Computed values

formula & symmetry & method & remark & net magnetization [μB per atom] \\
\hline
rhombohedral Ni$_9$Hf$_2$Ge & R3m & r2SCAN & - & 0.00 \\
monoclinic MoIn$_2$O$_5$ & C2/c & HSE06 & - & 0.00 \\
monoclinic PtMn$_5$As$_2$ & P2$_1$/m & r²SCAN+rVV10 & - & 0.00 \\
orthorhombic MgTe (magnesium telluride) & Cmc2$_1$ & r²SCAN+rVV10 & - & 0.00 \\
MnSbO(BO3) & Pnma & r²SCAN+U & - & 0.00 \\
tetragonal RbNaN$_2$O$_6$ & I-42d & r2SCAN & - & 0.00 \\
monoclinic Fe$_3$O$_2$F$_5$ & P2$_1$/c & r²SCAN+U & - & 0.00 \\
orthorhombic Ni$_2$FeGe$_2$As & Pnma & PBEsol & - & 0.00 \\
Y2Si & I4/mmm & r2SCAN & the magnetic order is undecided & 0.15 \\
rhombohedral Mo$_3$CaP & R3m & r2SCAN & - & 0.00 \\
rhombohedral AgGeF$_3$ & R3m & r2SCAN & - & 0.00 \\
monoclinic RuMnMg$_2$N$_4$ & C2/m & r2SCAN & - & 0.00 \\
hexagonal Mo$_3$Si$_4$N$_9$ & P-6m2 & r2SCAN & - & 0.00 \\
tetragonal Be$_8$CoFe$_2$Mn & P-4m2 & r2SCAN & - & 0.71 \\
orthorhombic NbAlO$_3$ & Pmn2$_1$ & r2SCAN & - & 0.00 \\
rhombohedral Ni$_5$Co$_3$Sc$_2$ & R-3m & r2SCAN & the magnetic order is undecided & 0.00 \\
orthorhombic YSi$_2$N$_3$ & Cmcm & r2SCAN & - & 0.00 \\
Mg6As & P-3 & r2SCAN & - & 0.00 \\
cubic GaPa$_6$Si & Fm-3m & r2SCAN & - & 0.00 \\
triclinic Ga$_2$La$_2$BaAs$_4$ & P-1 & r2SCAN & - & 0.00 \\
Y2CoVN4 & P21 & r2SCAN & - & 0.00 \\
Cu2RhTiO6 & Cccm & r2SCAN & - & 0.10 \\
triclinic Ni$_5$MgSc & P1 & r2SCAN & the magnetic order is undecided & 0.13 \\
Y2Mn3Ni & R-3m & LDA & - & 0.00 \\
La3Th3PaO13 & R-3 & r2SCAN & - & 0.00 \\
tetragonal Cu$_3$CaO$_4$ & P4/mmm & r²SCAN+U & - & 0.00 \\
monoclinic Mn$_3$Li$_8$Si$_4$O$_{15}$ & Cm & HSE06 & the magnetic order is undecided & 0.17 \\
monoclinic Ga$_2$PdO$_3$ & C2/m & r2SCAN & the magnetic order is undecided & 0.07 \\
triclinic HfAlInO$_5$ & P-1 & r²SCAN+rVV10 & - & 0.00 \\
orthorhombic MnSeO$_4$ (manganese selenate) & Cmcm & r²SCAN+U+rVV10 & - & 0.00 \\
CoCO3F & P-1 & r²SCAN+U+rVV10 & - & 0.03 \\
MgW2CoP4 & P-3m1 & r²SCAN+rVV10 & - & 0.00 \\